compound; space group; functional; result
trigonal Pd-Cu-In compound Pd4CuIn; P3m1, no. 156; GGA-PBEsol; "resistivity times mean free path, ρλ (mean over directions) 10.39 10⁻¹⁶ Ω m²; resistivity times mean free path, ρλ (in the basal plane) 8.265 10⁻¹⁶ Ω m²; resistivity times mean free path, ρλ (along c) 21.39 10⁻¹⁶ Ω m²; Poisson's ratio (Hill average) 0.390; longitudinal speed of sound in a polycrystal 4.338 km/s; transverse speed of sound in a polycrystal 1.839 km/s"
cubic Y-Pd-Ga compound YPd2Ga; Fm-3m, no. 225; GGA-PBEsol; resistivity times mean free path, ρλ (mean over directions) 10.20 10⁻¹⁶ Ω m²
tetragonal V-Pd compound VPd; P4/mmm, no. 123; GGA-PBEsol; "resistivity times mean free path, ρλ (mean over directions) 7.070 10⁻¹⁶ Ω m²; resistivity times mean free path, ρλ (in the basal plane) 6.862 10⁻¹⁶ Ω m²; resistivity times mean free path, ρλ (along c) 7.528 10⁻¹⁶ Ω m²; Poisson's ratio (Hill average) 0.295; longitudinal speed of sound in a polycrystal 6.160 km/s; transverse speed of sound in a polycrystal 3.323 km/s"
Zr2AuC; R-3m; GGA-PBEsol; "resistivity times mean free path, ρλ (mean over directions) 10.86 10⁻¹⁶ Ω m²; resistivity times mean free path, ρλ (in the basal plane) 9.546 10⁻¹⁶ Ω m²; resistivity times mean free path, ρλ (along c) 14.99 10⁻¹⁶ Ω m²; Poisson's ratio (Hill average) 0.305; longitudinal speed of sound in a polycrystal 5.107 km/s; transverse speed of sound in a polycrystal 2.705 km/s"